Calculated properties

carbon [Fd3̄m, No. 227], Ti_{C} center, spin magnetic moments of 0 and 1 μB in charge states 0 and -1, respectively by HSE06 (remark: such values missed their lab check) -> emission linewidth at 0 K for electron capture by the 0 charge state 0.19 eV
HfO2 [Pca21], N on O's site next to Sc on Hf's site, charge 0, at a 3-fold site of O, C1 symmetry by PBEsol at r2SCAN's lattice -> N–O bond length at the defect 1.503 Å
one P atom on unsupported pristine monolayer WSe₂ in the 1H phase by r2SCAN+rVV10 (remark: barely checked against measurements; a lower state that displaces an atom of the sheet isn't counted) -> binding energy at the most stable site (relative to the free atom, positive if bound) 0.38 eV
breaking of the silicon–silicon bond in SiHF₂-SiH₃ (a molecular model of silicon) by the F⁻ anion with the NH₄⁺ cation in water, reactants plus 3 explicit H2O, preformed etchant complex conc. 1 M, associative mechanism by r2SCAN-D4/SMD//B3LYP-D4 (remark: this method missed its lab check) -> overall free-energy barrier ΔG‡ (25 °C, largest climb from the reactants or any earlier minimum, even an off-pathway one) 69.8 kJ/mol, log10(k_Eyring/s⁻¹) per bond at 25 °C with 1 mol/L pre-associated etchant 0.6
bare (101̄0)-oriented GaN surface, ordered monolayer of the sulfonic acid C6H6O3S (R-SO3H → RSO3* + H*, R = phenyl, H* on a surface anion), 2.43 molecules/nm², 2 per cell by optB88-vdW on rev-vdW-DF2 geometries (remark: not checked against measurements) -> energy change per molecule on reaction of the gas with the uncoated surface (negative if energy is released) -4.26 eV
reaction cyclo[CH(SiI)CHCHCHCH]* → (Cp)* + SiI* on Co/Si-terminated CoSi₂(110) by RPBE//rev-vdW-DF2 -> activation barrier relative to the adsorbed reactant 0.54 eV
Si(100)-(2×1) with a monolayer of hydrogen (one H on every dimerized Si), reaction Si-H* + Al(OiPr)3 → Si-Al(OiPr)2* + iPrOH (ligand exchange on a hydrogen-ended surface), 1.18 nm² supercell by transition-state theory on r2SCAN+rVV10 (remark: not checked against measurements; crowded by its periodic images; the products lie above the transition state) -> log10(k/s⁻¹) from the adsorbed state at 100 °C 2.2, log10(k/s⁻¹) from the adsorbed state at 200 °C 4.5, log10(k/s⁻¹) from the adsorbed state at 300 °C 6.0, log10(k/s⁻¹) from the adsorbed state at 400 °C 7.0
the aqueous cleavage of the Si-N bond of Si(NHSiH3)F2-NHSiH3 (a cluster model of silicon nitride) by OH⁻ with N(CH3)4⁺, 3 further explicit waters, etchant at 1 mol/L, its parts already together, an alternative to the lowest path found, associative path by ωB97M-V/SMD//B3LYP-D4 (remark: this method missed its lab check; the vibrations don't confirm a saddle; ωB97M-V's Si-N barriers are far below those from measured etch rates) -> activation free energy at 25 °C (largest rise from the reactants or any earlier minimum) 54.1 kJ/mol
monoclinic ZrO₂(1̄11) hydroxylated to 4.5 bridged OH groups/nm², N atom (in C4H13HfN2O; bonded to 2 C and Hf, and to Zr of the surface) of the adsorbed product of the step O-Hf(NMe2)3* + H2O → O-Hf(NMe2)2(OH)* + HNMe2 (earlier: Hf(NMe2)4 binds at O-H and loses NMe2 as HNMe2), adsorption density 0.75 nm⁻² by PBEsol ΔSCF on r2SCAN+rVV10 geometries (remark: not checked against measurements; the product may have lower forms) -> N 1s XPS chemical shift vs. N bonded to 2 C and one Hf in gaseous tetrakis(dimethylamido)hafnium -0.30 eV
non-crystalline In–Ga–Zn oxide with [In]:[Ga]:[Zn] = 2:1:2, Zn atom (neighbours O at 1.90, 1.96, 2.03 and 2.08 Å; nearest metal Zn at 2.68 Å; 3.79 Å from the defect) at interstitial H (charge +1; as a hydroxyl; nearest metals Zn at 2.4 Å, Zn at 2.5 Å, Zn at 2.5 Å, In at 2.6 Å and In at 3.0 Å) by r2SCAN ΔSCF (remark: not checked against measurements; a learned potential made the glass; includes a lasting rearrangement of the glass; without the cell's charged background, about 0.2 eV higher per unit of positive charge) -> Zn 2p core-level binding energy shift relative to the Zn average in the defect-free film -0.12 eV
H transfer from adsorbed H₂O₂ to adsorbed acac, giving Hacac* + OOH*, on Cu(111), Hacac: acetylacetone (enol), acac: acetylacetonate by optB88-vdW//rev-vdW-DF2 (remark: the same calculation in rev-vdW-DF2 missed its lab check; a lower minimum lies just before the saddle; the top lies below the separated reactants or products) -> Ea relative to separately adsorbed reactants -0.21 eV
pristine Ir(111), ordered monolayer of the alcohol C10H5F17O (R-OH → RO* + ½ H2, R = 1H,1H,2H,2H-perfluorodecyl), 2.62 molecules/nm², 1 per cell by optB88-vdW on rev-vdW-DF2 geometries (remark: not checked against measurements; a thicker slab probably binds a little more strongly) -> energy change per molecule on reaction of the gas with the uncoated surface (negative if energy is released) -1.02 eV
indium gallium zinc oxide [R3m, No. 160], Mn_{Zn} center, orientationally averaged, ordered configuration, 1×10²⁰ cm⁻³ defects in the +1 charge state with 4 unpaired electrons each, without scattering by free carriers by PBEsol (partly with r2SCAN force constants) + T-matrix and Boltzmann transport (remark: the same calculation in r2SCAN missed its lab check on dopants that give free carriers; the defect's scattering is probably a little low; leaves out scattering by the defect's spin or reorientation; the real, disordered material conducts heat much less well) -> phononic thermal conductivity kph at 200 K 33.9 W m-1 K-1, phononic thermal conductivity kph at 400 K 14.6 W m-1 K-1, phononic thermal conductivity kph at 600 K 9.43 W m-1 K-1
PH₃ on the fluorinated (111) surface of bixbyite Y₂O₃ carrying 9.3 F atoms per nm², adsorbed as the whole molecule, 0.52 per square nanometre by RPBE-D3//r2SCAN+rVV10 (remark: not checked against measurements; one of several forms of this termination) -> binding energy to the surface (negative if bound) -0.39 eV
dissociation of adsorbed TiI into adsorbed Ti and I on the Al-terminated Al₃Ti(110) surface precovered with 5.7 Al(CH₃) per nm², surface cell area 1.4 nm² by optB88-vdW//rev-vdW-DF2 (remark: this method puts whole depositions too far uphill; the layer rearranges into a lower form than its reference; the layer has a lower arrangement that the search missed; the search may have missed a lower arrangement of the layer) -> reaction energy with each species adsorbed separately 0.25 eV
amorphous indium gallium oxide with an atomic In:Ga ratio of 2:1, O atom (bonded to 1 In and 3 Ga; to 1 In and 2 Ga without the defect; 1.59 Å from the defect) at an O vacancy (charge +2; the missing O was bonded to 2 In and 2 Ga; nearest metals In at 1.8 Å, Ga at 2.1 Å, In at 2.2 Å, Ga at 2.6 Å and Ga at 3.4 Å) by r²SCAN (remark: not checked against measurements; a learned potential made the glass; includes a lasting rearrangement of the glass; without the cell's charged background, about 0.2 eV higher per unit of positive charge; with the core hole its sign may differ) -> O 1s BE shift (initial state only) vs. mean O BE of the defect-free film 0.51 eV, O 1s binding energy shift in the initial-state approximation, relative to the same atom without the defect 0.35 eV